{"formula": "interstitial H near the interface of pseudomorphic Si₀.₅Ge₀.₅ on Si(001)", "case": "site 1.4 Å into the Si₀.₅Ge₀.₅ layer from interface 1, +1 charge state bonded to 1 Ge + 1 Si, -1 charge state bonded to 1 Si", "xc": "TASK", "remark": "one site in one model; shallow levels aren't counted; its depth differs with its charge", "thermodynamically stable charge state for EF at the Si₀.₅Ge₀.₅ valence band maximum [e]": 1, "stable charge state at the CBM of Si₀.₅Ge₀.₅ [e]": -1}